Simulation summary

compound; space group; case; theory; remark; result
ordered Mg0.5Zn0.5Ga3; P4/mmm; neutral vacancy on the magnesium sublattice, 32-atom cell; r2SCAN meta-GGA; -; density of states N(E) averaged over approximately E_F ± 0.4 eV 0.353 states/eV per atom
US2O9; P-1; N substituting for O (site 1 of 9), 1 in 18; HSE06 hybrid DFT; doubtful: it includes the strain energy of another functional's geometry; ΔE_sub 5.0 eV
Sr2ZnNAs; P21/m; -; PET-MAD-S 1.6 (machine-learned potential); -; atomic volume 23 Å^3/atom
RuCo2Ag (11-20); P3m1; 6.6 Å film; SevenNet-0 (machine-learned potential); -; γ_surf 1.8 J/m^2
CoNi3Al3 (100); Imm2; 5.3 Å film; HSE06 hybrid DFT; -; "density of states N(E) averaged over approximately E_F ± 0.2 eV 0.272 states/eV per atom; spin polarization near E_F 4.38 %; largest on-site spin moment 1.982 μB"
CeNi2P2 (100); I4/mmm; 7.8 Å film; PBEsol+SOC; -; WF 3.7 eV
HfPdAgIn (110); F-43m; 4.7 Å film; r²SCAN+rVV10; -; density of states N(E) averaged over approximately E_F ± 0.2 eV 0.640 states/eV per atom
LaCu4Al8; Immm; -; DFT-LDA; -; density of states N(E) averaged over approximately E_F ± 0.4 eV 0.288 states/eV per atom
Na2CdMnCl6; R3; neutral Na vacancy (site 1 of 2), 30-atom cell; DFT-LDA; -; "total spin moment m_s of the cell 14 μB; largest on-site spin moment 4.235 μB"
ordered Mg0.5Zn0.5S0.75Te0.25 (010); Cm; 4.0 Å film; DFT (PBEsol); -; theoretical VBM–CBM gap 3.0 eV
V3CoNi2; P4/mmm; -; r2SCAN meta-GGA; -; formation energy from the elements -0.1 eV atom⁻¹
Hf2TiTe6; P-3m1; selenium substituting for tellurium (site 1 of 3), 1 in 24; HISS; -; density of states N(E) averaged over approximately E_F ± 0.4 eV 0.139 states/eV per atom
WPt6Zn; P4/mmm; neutral interstitial helium, 32-atom cell, from the pure elements; DFT (PBEsol); -; energy of formation 4.4 eV
RhPtGe2; Pmn21; cobalt substituting for rhodium, 1 in 8; r²SCAN+rVV10; doubtful: it includes the strain energy of another functional's geometry; ΔE_sub 1.2 eV
Ba2MgP2; Ibam; neutral magnesium self-interstitial, 30-atom cell; HSE06 hybrid DFT; -; "theoretical largest eigenvalue gap in the neighborhood of the Fermi level 1.480 eV; theoretical ε(lowest unoccupied) − ε(highest occupied) 0.000 eV"
NbN; P-62m; -; DFT (PBEsol); -; density of states N(E) averaged over approximately E_F ± 0.4 eV 0.162 states/eV per atom
RbNiInCl6; P312; (11-20) surface, 12.7 Å film; SOGGA; -; magnetic moment per atom 0.2 Bohr magnetons per atom
Rb2PbO3 (110); Pnma; 7.9 Å film; TASK; -; ionization potential (IP) 4.1 eV
Sc4NiCu3; P4/mmm; neutral vacancy on the nickel sublattice, 32-atom cell, from the pure elements; PET-OMat-S (machine-learned potential); -; energy of formation 1.5 eV
PtNiCu2Al6; Cm; -; DFT (PBEsol); -; wavenumber of the lowest-lying optical phonon at the Brillouin zone centre (negative if imaginary) 105.4 1/cm
ordered Zr0.5Ti1.5CSe; P3m1; -; optPBE-vdW; -; formation energy from the elements -1.2 eV atom⁻¹
Hf6InN (11-20); R-3; 4.2 Å film; r2SCAN meta-GGA; -; γ_surf 2.0 J/m^2
In3AsSb2; P3m1; neutral Sb vacancy (site 1 of 4), 36-atom cell; r2SCAN meta-GGA; -; theoretical ε(lowest unoccupied) − ε(highest occupied) 0.000 eV
Hf2SnSe6; P-31m; freestanding sheet, 1 layer; rVV10; -; cleaving energy 0.4 J/m^2